First-principles data

crystal & symmetry & system & theory & remark & result \\
\hline
cyclo[C(CH$_{2}$CH$_{3}$)CH$_{2}$CH$_{2}$CH$_{2}$CH](ads) → cyclo[C(CH$_{2}$CH$_{3}$)CH$_{2}$CH$_{2}$CHCH](ads) + H(ads) over Al-terminated Ni$_{2}$Al$_{3}$ (10$\bar{1}$1) & - & - & harmonic transition-state theory on optB88-vdW//rev-vdW-DF2 & the same calculation in rev-vdW-DF2 missed its lab check on barriers & log10(k$_{1}$/s⁻¹), forward step, T = 200 °C 4.0; log10(k$_{1}$/s⁻¹), forward step, T = 300 °C 5.6; log10(k$_{1}$/s⁻¹), forward step, T = 400 °C 6.7; log10 of the reverse reaction rate per site in s⁻¹ at unit coverages and 300 °C 3.6; log10 of the probability of reaction per surface impingement from the gas at 300 °C 0.0 \\
non-crystalline In–Ga–Zn oxide with [In]:[Ga]:[Zn] = 2:1:3 & - & O atom (bonded to 2 In and 1 Zn; 3.88 Å from the defect) at interstitial H (charge -1; as a hydroxyl; nearest metals Zn at 2.2 Å, In at 2.4 Å, In at 2.6 Å, Zn at 2.7 Å and Zn at 2.8 Å) & HSE06 on r2SCAN geometries & such values missed their lab check; a learned potential made the glass; it may ionize in a larger cell; metals trap two of the electrons, and in HSE06 such forms are almost never as stable as charge +1 & electric quadrupole coupling constant C_Q of the O-17 nucleus 4.83 MHz \\
hexagonal Si$_{3}$Ti$_{5}$ & P6$_{3}$/mcm, #193 & argon trapped by the titanium vacancy, most stable of the nonequivalent Ti vacancy sites, Ar with 5 Ti and 3 Si neighbors & r2SCAN meta-GGA & - & Bader charge on Ar -0.28 e; argon atomic volume V from Bader partitioning 17.4 Å^3 \\
the reaction MoF6* + Si* → MoF5* + SiF* on Mo(111) & - & - & harmonic transition-state theory on optB88-vdW//rev-vdW-DF2 & the same calculation in rev-vdW-DF2 missed its lab check on barriers; the path may rise further; only an estimate, as no saddle converged & log10 of the forward rate constant in s⁻¹ at 200 °C, per site at unit coverages 8.1; log10 of the forward rate constant in s⁻¹ at 300 °C, per site at unit coverages 8.7; log10 of the forward rate constant in s⁻¹ at 400 °C, per site at unit coverages 9.1; log10 of the reverse reaction rate per site in s⁻¹ at unit coverages and 300 °C -4.4 \\